Computed values

* F at an S vacancy near the interface of hexagonal BN with monolayer MoS2, 1.5 Å from interface 1, on the MoS2 monolayer side: HSE06+D3(BJ) (remark: one site in one model; the defect moves or rebonds away from this site; includes a wider rearrangement of the stack; not checked against measurements) ΔE_pass vs. F2 molecules, Fermi level at the monolayer MoS2 midgap (exothermic < 0) -3.66 eV, passivation reaction energy (negative if exothermic) from HF, releasing 1/2 H2 (Fermi level at mid-gap of monolayer MoS2) -0.75 eV
* •C≡Si3 center with F added close to the SiO2/4H-SiC{0001} interface of model 3, interface 2 (SiO2 on the carbon face, (000-1), of 4H-SiC), 0.9 Å into the 4H-SiC: HISS (remark: one site in one model; the site was built around H, so may be tight; a lower structure may be missing; not checked against measurements) passivation energy (negative if exothermic) relative to molecular F2, for EF at the 4H-SiC mid-gap -2.77 eV, ΔE_pass for HF → 1/2 H2 passivation (exothermic < 0), EF at midgap of 4H-SiC 0.27 eV
* •In≡P2O dangling bond with an added F, near the Al2O3/InP(001) interface with In termination, 0.4 Å into the InP from interface 1, its upper cation-terminated (001) face against Al2O3: HISS (remark: one site in one model; includes a wider rearrangement of the stack; the site was built around H, so may be tight; a lower structure may be missing; the passivant also bonds to other atoms; not checked against measurements) energy change upon passivation, with atoms supplied by or released as F2 molecules and the Fermi energy at the center of the InP bandgap (negative when exothermic) -3.89 eV, passivation energy using HF, liberating 1/2 H2, negative when exothermic, with EF at gap centre of InP -0.85 eV
* near-interface V_O–F defect in the a-Al2O3/β-Ga2O3(-201) stack, 6.0 Å from interface 1 on the β-Ga2O3 side: r²SCAN (remark: one site in one model; not checked against measurements) passivation reaction energy (negative if exothermic) exchanging atoms with F2 molecules (Fermi level at mid-gap of β-Ga2O3) -4.61 eV, passivation reaction energy (negative if exothermic) from HF, releasing 1/2 H2 (Fermi level at mid-gap of β-Ga2O3) -1.80 eV
* an N vacancy with added F near the interface of Si3N4 on the polar faces of GaN, 1.4 Å into the amorphous Si3N4 from interface 2, the N face, (000-1), of GaN against Si3N4: r²SCAN (remark: one site in one model; not checked against measurements) energy change upon passivation, with atoms supplied by or released as F2 molecules and the Fermi energy at the center of the GaN bandgap (negative when exothermic) -3.85 eV, passivation energy using HF, liberating 1/2 H2, negative when exothermic, with EF at gap centre of GaN -1.03 eV
* F-decorated V_O near the interface between the (100) face of orthorhombic Hf0.5Zr0.5O2 and amorphous SiO2, 1.9 Å into the a-SiO2 from interface 1: HISS (remark: one site in one model; not checked against measurements) passivation energy ΔE_pass relative to gas-phase F2 (negative = exothermic), EF at midgap of orthorhombic Hf0.5Zr0.5O2 -4.37 eV, passivation reaction energy (negative if exothermic) from HF, releasing 1/2 H2 (Fermi level at mid-gap of orthorhombic Hf0.5Zr0.5O2) -1.33 eV
* V_O–F pair near the SiO2/GaN heterointerface on the polar faces, depth 1.2 Å in a-SiO2 from interface 1 with the Ga face (0001) of GaN: HSE (remark: one site in one model; not checked against measurements) energy change upon passivation, with atoms supplied by or released as F2 molecules and the Fermi energy at the center of the GaN bandgap (negative when exothermic) -4.70 eV, passivation energy using HF, liberating 1/2 H2, negative when exothermic, with EF at gap centre of GaN -1.80 eV
* a regular Si-Si bond with added F near the interface of Si4O5N2 on Si(001), 0.1 Å into the amorphous Si4O5N2 from interface 2: HSE (remark: one site in one model; a lower state of another sort isn't counted; its depth differs with its charge; not checked against measurements) reaction energy ΔE for passivation with a reservoir of F2 molecules (Fermi level in the middle of the silicon band gap, negative when exothermic) -2.87 eV, reaction energy ΔE of defect + HF → passivated defect + 1/2 H2 (Fermi level at Si midgap, negative when exothermic) 0.04 eV
* •N≡Si2Al dangling bond with an added F, near the interface of Si3N4 on polar-face Al0.25Ga0.75N, d = 1.1 Å into a-Si3N4 from the metal-polar (0001) Al0.25Ga0.75N interface (#1): HSE (remark: one site in one model; the site was built around H, so may be tight; a lower structure may be missing; the passivant doesn't stay bonded at the defect; the defect moves or rebonds away from this site; not checked against measurements) energy change upon passivation, with atoms supplied by or released as F2 molecules and the Fermi energy at the center of the Al0.25Ga0.75N bandgap (negative when exothermic) -1.12 eV, passivation energy using HF, liberating 1/2 H2, negative when exothermic, with EF at gap centre of Al0.25Ga0.75N 1.79 eV
* a regular Si-Si bond with added 2 F near the interface of SiO2 on Si0.75Ge0.25(001) strained to Si, 1.5 Å into the Si0.75Ge0.25 from interface 1: HSE (remark: one site in one model; includes a wider rearrangement of the stack; its depth differs with its charge; not checked against measurements) energy change upon passivation, with atoms supplied by or released as F2 molecules and the Fermi energy at the center of the Si0.75Ge0.25 bandgap (negative when exothermic) -7.36 eV, passivation reaction energy (negative if exothermic) from 2 HF, releasing H2 (Fermi level at mid-gap of Si0.75Ge0.25) -1.55 eV
* O vacancy with added 2 F near the interface of La-doped HfO2/SiO2 on Si(001), interface 2 (first one between SiO2 and HfO2), 0.2 Å into a-HfO2: HSE (remark: one site in one model; includes a wider rearrangement of the stack; a lower structure may be missing; not checked against measurements) reaction energy ΔE for passivation with a reservoir of F2 molecules (Fermi level in the middle of the silicon band gap, negative when exothermic) -8.11 eV, passivation reaction energy (negative if exothermic) from 2 HF, releasing H2 (Fermi level at mid-gap of Si) -2.30 eV
* SiO2 on Si(001) (model 2), Si dangling bond (backed by three Si, a model of the Pb1 centre) with added F near the interface, 1.1 Å into the Si from interface 2: HISS (remark: one site in one model; the site was built around H, so may be tight; a lower structure may be missing; not checked against measurements) reaction energy ΔE for passivation with a reservoir of F2 molecules (Fermi level in the middle of the silicon band gap, negative when exothermic) -4.86 eV, reaction energy ΔE of defect + HF → passivated defect + 1/2 H2 (Fermi level at Si midgap, negative when exothermic) -1.82 eV